First-principles data

TlKAs₂F₁₂ [#2] | PBEsol (remark: doubtful) | hole mass (harmonic mean over directions) 6.339 m_e
GaAl₂N₃ [#8], +1.2% (001) biaxial strain | CHGNet 0.3.0 (machine-learned potential) | volume 11 Å³/atom
Mn₈AgO₁₃ [#148] | r²SCAN | magnetic moment 1.4 μB/atom
ScGeSbTe₄ [#3] | PBEsol | energy relative to the F222 order 8.682 meV/atom
La₃Y₃TaNbO₁₄ [#1] | HSE06@PBE | theoretical smallest direct gap 5.171 eV
ordered W₀.₂₅Mo₀.₇₅S₂ [#194] | PET-OMat-S+D3(BJ) (machine-learned potential) | formation energy -1.0 eV/atom
ordered ZrS₀.₅Se₁.₅, two-dimensional (2D) nanosheet | LDA | mean distance to the nearest neighbour 2.599 Å | height between the outermost atoms 3.174 Å | lattice constant a 7.352 Å | mean distance from the Zr site to its 6 nearest neighbours 2.620 Å
AlBP₂ [#12] | SCAN (remark: doubtful: it includes the strain energy of another functional's geometry) | formation energy -0.1 eV/atom
Bi₂BrICl₄, two-dimensional (2D) nanosheet | HSE06@PBE | theoretical smallest direct gap 3.982 eV
CrGaS₂Cl₂ [#25] | HSEsol | theoretical band gap 1.4 eV
ordered Hf₀.₂₅Zr₀.₇₅Se₂ [#12], shear strain of +1.8% between the [100] and [010] directions | PET-OMat-S (machine-learned potential) | energy relative to the unstrained cell 1.637 meV/atom | shear stress 1.253 GPa
VNbO₄ [#113], spin polarisation off | PBE | energy relative to the ferromagnetic start 378.4 meV per V atom